When ZnNi$_5$ (space group R32) is calculated with DFT (LDA), the near-Fermi-level density of states (DOS, window half-width ≈ 0.2 eV) is 1.682 states/eV per atom, the spin polarisation of the electronic states near the Fermi level is -64.11 % and the largest local spin magnetic moment μ$_{spin}$ is 0.377 μB.
We ran vdW-DF2 on Mn$_3$Co (space group I4/mmm) and found that its near-Fermi-level density of states (DOS, window half-width ≈ 0.2 eV) is 1.443 states/eV per atom.
We ran WC on CrMn$_3$Ni$_2$ (space group Amm2) ((001) plane strained biaxially by +2.4%) and found that its near-Fermi-level density of states (DOS, window half-width ≈ 0.2 eV) is 1.427 states/eV per atom, its E$_{strain}$ is 16.66 meV/atom and its average in-plane normal stress (+ tensile, − compressive) is 9.912 GPa.
We ran AM05 on Cu6GaSb (space group Pmm2) and found that its near-Fermi-level density of states (DOS, window half-width ≈ 0.2 eV) is 0.265 states/eV per atom, its modulus of rigidity (Hill average) is 50.24 GPa, its E$_{Hill}$ is 134.2 GPa, its ν$_{VRH}$ is 0.335, its polycrystalline longitudinal sound velocity is 4.737 km s⁻¹ and its polycrystalline transverse sound velocity is 2.359 km s⁻¹.
When SrPbCu2As2 (space group P-3m1) is calculated with DFT-PBEsol, the near-Fermi-level density of states (DOS, window half-width ≈ 0.2 eV) is 0.225 states/eV per atom.
We ran DFT (LDA) on A15 Ta$_3$Au (-2.4% [110] uniaxial strain) and found that its near-Fermi-level density of states (DOS, window half-width ≈ 0.2 eV) is 1.437 states/eV per atom.
We ran DFT (r2SCAN) on ZrNb$_3$CrN$_5$ (space group R3m) and found that its near-Fermi-level density of states (DOS, window half-width ≈ 0.2 eV) is 0.405 states/eV per atom, its spin polarisation of the electronic states near the Fermi level is 3.88 % and its largest local spin magnetic moment μ$_{spin}$ is 2.732 μB.
We ran hybrid DFT (HSE06) on Mn$_3$FeCo$_4$ (space group P4/mmm) and found that its near-Fermi-level density of states (DOS, window half-width ≈ 0.2 eV) is 0.532 states/eV per atom, its spin polarisation of the electronic states near the Fermi level is -55.18 % and its largest local spin magnetic moment μ$_{spin}$ is 3.478 μB.